Computed values

transition-state theory on r²SCAN+rVV10 run on amorphous SiO2 with 4.1 OH per nm², carrying the product of O-H* + RuCp2 → O-Ru(C5H5)* + CpH, H2 adsorbed, 1.45 nm² cell (remark: not checked against measurements; one patch of a glass that a learned potential made; the precursor's own reaction is doubtful; the slab has a lower form) finished: Arrhenius activation energy of molecular desorption (250 °C) = 0.29 eV, log10 of the prefactor of molecular desorption in s⁻¹ (250 °C) = 15.2, log10 of the rate constant of molecular desorption in s⁻¹ (150 °C) = 11.8, log10 of the rate constant of molecular desorption in s⁻¹ (250 °C) = 12.4, log10 of the rate constant of molecular desorption in s⁻¹ (350 °C) = 12.9
transition-state theory on optB88-vdW//r²SCAN+rVV10 run on amorphous Si3N4 slab terminated by F (4.3 per nm²) and NH (4.3 per nm²), butanethiol adsorbed, 1.16 nm² cell (remark: not checked against measurements; one patch of a glass that a learned potential made; the slab has a lower form) finished: Arrhenius activation energy of molecular desorption (250 °C) = 0.72 eV, log10 of the rate constant of molecular desorption in s⁻¹ (150 °C) = 8.1, log10 of the rate constant of molecular desorption in s⁻¹ (250 °C) = 9.8, log10 of the rate constant of molecular desorption in s⁻¹ (350 °C) = 10.9, log10 of the rate constant of molecular desorption in s⁻¹ (450 °C) = 11.7
transition-state theory on rev-vdW-DF2//r²SCAN+rVV10 run on clean Ru(0001) surface, tetrakis(dimethylamido)hafnium adsorbed on a full inhibitor layer of 3-hexyne (bound by hexyne → C6H9* + ½ H2; 3.2 per nm²), 1.57 nm² cell (remark: not checked against measurements; with estimated vibrations) finished: Arrhenius activation energy of molecular desorption (250 °C) = 0.63 eV, log10 of the rate constant of molecular desorption in s⁻¹ (150 °C) = 11.5, log10 of the rate constant of molecular desorption in s⁻¹ (250 °C) = 13.0
transition-state theory on rev-vdW-DF2//r²SCAN+rVV10 run on amorphous HfO2 surface bearing 6.7 OH groups per nm², bis(ethylcyclopentadienyl)ruthenium adsorbed on a full inhibitor layer of butylphosphonic acid (bound by BuPO3H2 + OH* → PC4H10O3* + H2O; 3.3 per nm²), 1.19 nm² cell (remark: not checked against measurements; one patch of a glass that a learned potential made; with estimated vibrations) finished: Arrhenius activation energy of molecular desorption (250 °C) = 0.60 eV, log10 of the rate constant of molecular desorption in s⁻¹ (150 °C) = 11.1, log10 of the rate constant of molecular desorption in s⁻¹ (250 °C) = 12.5
transition-state theory on optB88-vdW//r²SCAN+rVV10 run on amorphous Al2O3 surface bearing 7.2 OH groups per nm², MoO2Cl2 adsorbed on a full inhibitor layer of butyltrihydroxysilane (bound by Si(nBu)(OH)3 + OH* → SiC4H11O3* + H2O; 3.6 per nm²), 1.11 nm² cell (remark: not checked against measurements; one patch of a glass that a learned potential made; the slab has a lower form; with estimated vibrations) finished: Arrhenius activation energy of molecular desorption (400 °C) = 0.70 eV, log10 of the rate constant of molecular desorption in s⁻¹ (250 °C) = 10.5, log10 of the rate constant of molecular desorption in s⁻¹ (400 °C) = 12.1, log10 of the rate constant of molecular desorption in s⁻¹ (550 °C) = 13.0
transition-state theory on rev-vdW-DF2//r²SCAN+rVV10 run on bare W(110), MoOCl4 adsorbed on a full inhibitor layer of butanal (bound by butanal → C4H7O* + ½ H2; 4.0 per nm²), less one molecule per cell,, 1.48 nm² cell (remark: not checked against measurements; with estimated vibrations) finished: Arrhenius activation energy of molecular desorption (400 °C) = 3.10 eV, log10 of the rate constant of molecular desorption in s⁻¹ (250 °C) = -11.9, log10 of the rate constant of molecular desorption in s⁻¹ (400 °C) = -5.2, log10 of the rate constant of molecular desorption in s⁻¹ (550 °C) = -1.0
transition-state theory on r²SCAN+rVV10 run on bare Mo(110), TaCl5 adsorbed on a full inhibitor layer of (dimethylamino)trimethylsilane (bound by SiMe3(NMe2) → SiC5H14N* + ½ H2; 2.0 per nm²), 1.54 nm² cell (remark: not checked against measurements; with estimated vibrations) finished: Arrhenius activation energy of molecular desorption (400 °C) = 1.00 eV, log10 of the prefactor of molecular desorption in s⁻¹ (400 °C) = 17.6, log10 of the rate constant of molecular desorption in s⁻¹ (250 °C) = 8.0, log10 of the rate constant of molecular desorption in s⁻¹ (400 °C) = 10.1, log10 of the rate constant of molecular desorption in s⁻¹ (550 °C) = 11.5